DFT results

HSE06 run on Ga3BN2As2 (P1) finished: calculated energy band gap = 0.00 eV